Hf₃Ca₂O₈ (C2/m, monoclinic), +0.75% shear, axes [100] and [010]
functional: DFT (LDA)
elastic strain energy: 0.082 meV/atom
τ: 0.253 GPa